First-principles data

Task: estimate the PBEsol+DMFT result for TaNb2MoW12 (Fmmm).
Answer: maximum dynamically screened moment of a d shell in the paramagnetic state 0.064 μ_B, max. instantaneous d moment 1.720 μ_B and ratio of the quasiparticle effective mass to the band mass 1.015

Q: What does PBEsol+DMFT give for Mn₂CoGa (F-43m)?
A: The maximum dynamically screened moment of a d shell in the paramagnetic state is 3.252 μ_B and the max. instantaneous d moment is 3.483 μ_B.

Task: estimate the PBEsol+DMFT result for a neutral missing Sn atom (Va_Sn) in VSnS₄ (Imma) (36-site supercell).
Answer: maximum dynamically screened moment of a d shell in the paramagnetic state 0.779 μ_B and max. instantaneous d moment 1.854 μ_B

Task: estimate the PBEsol+DMFT result for an Al-for-Sn substitution (Al_Sn) in NiSn₄ (P4/nbm) (12.5% Al-doped).
Answer: maximum dynamically screened moment of a d shell in the paramagnetic state 0.048 μ_B and max. instantaneous d moment 0.959 μ_B

Q: What does PBEsol+DMFT give for a (110) film of Ni4Zn (about 12 Å thick ({210} on the underlying cubic axes))?
A: The maximum dynamically screened moment of a d shell in the paramagnetic state is 0.543 μ_B, the max. instantaneous d moment is 1.004 μ_B and the ratio of the quasiparticle effective mass to the band mass is 2.302.

Task: estimate the PBEsol+DMFT result for the (110) Nb₈Rh surface (I4/mmm) (film thickness 6.8 Å).
Answer: maximum dynamically screened moment of a d shell in the paramagnetic state 0.172 μ_B, max. instantaneous d moment 1.785 μ_B and ratio of the quasiparticle effective mass to the band mass 1.141

Task: estimate the PBEsol+DMFT result for VAu₃ (P6₃/mmc) (remark: not the ground state).
Answer: maximum dynamically screened moment of a d shell in the paramagnetic state 3.125 μ_B and max. instantaneous d moment 3.333 μ_B

Q: What does PBEsol+DMFT give for Ba3NiO4 (R-3c)?
A: The maximum dynamically screened moment of a d shell in the paramagnetic state is 1.877 μ_B and the max. instantaneous d moment is 1.922 μ_B.

Q: What does PBEsol+DMFT give for the (001) TiNiAs surface (Pnma) (film thickness 10.6 Å)?
A: The maximum dynamically screened moment of a d shell in the paramagnetic state is 0.644 μ_B, the max. instantaneous d moment is 1.728 μ_B and the ratio of the quasiparticle effective mass to the band mass is 1.466.

Task: estimate the PBEsol+DMFT result for YMn6Ga2Sn4 (P6/mmm).
Answer: maximum dynamically screened moment of a d shell in the paramagnetic state 2.305 μ_B and max. instantaneous d moment 2.857 μ_B

Q: What does PBEsol+DMFT give for Ag substituting for Cu in Co4Cu (P-6m2) (25% Ag)?
A: The maximum dynamically screened moment of a d shell in the paramagnetic state is 0.859 μ_B and the max. instantaneous d moment is 1.628 μ_B.

Task: estimate the PBEsol+DMFT result for PtNi₂Te₃Se₃ (R3).
Answer: maximum dynamically screened moment of a d shell in the paramagnetic state 0.092 μ_B, max. instantaneous d moment 1.044 μ_B and ratio of the quasiparticle effective mass to the band mass 1.131